DFT results

Within DFT-HSE06, delafossite copper(I) aluminate in R-3m (temperature: 300, grain: 20) is found to have a BTE-calculated κ_latt in the direction of easiest heat flow at 300 K (DFT-HSE06) of 76.60 W/(m·K), a HSE06-BTE average κ_lat at 300 K with no isotope scattering of 62.13 W/(m·K), a 4-phonon scattering normalised by total scattering for heat-transporting modes at 300 K (phonon Boltzmann equation, HSE06 hybrid DFT) of 8.7 %, a phonon MFP at 50% of cumulative κL at 300 K from the HSE06 Boltzmann transport equation of 89.4 nm, an aa component of the lattice thermal conductivity tensor at 300 K (phonon Boltzmann equation, DFT-HSE06) of 53.20 W/(m·K) and a b-axis lattice thermal conductivity at 300 K (HSE06, phonon BTE) of 53.20 W/(m·K). When it is measured, the thermal conductivity is 3.5 W/(m K) (delafossite, 298 K, bulk material).
Within DFT-HSE06, orthorhombic sodium cuprate(III) in Pnma (temperature: 300) is found to have a BTE-calculated κ_latt in the direction of easiest heat flow at 300 K (DFT-HSE06) of 25.25 W/(m·K), a HSE06-BTE average κ_lat at 300 K with no isotope scattering of 10.08 W/(m·K), a 4-phonon scattering normalised by total scattering for heat-transporting modes at 300 K (phonon Boltzmann equation, HSE06 hybrid DFT) of 17.9 %, a phonon MFP at 50% of cumulative κL at 300 K from the HSE06 Boltzmann transport equation of 10.3 nm, an aa component of the lattice thermal conductivity tensor at 300 K (phonon Boltzmann equation, DFT-HSE06) of 1.90 W/(m·K) and a b-axis lattice thermal conductivity at 300 K (HSE06, phonon BTE) of 25.25 W/(m·K).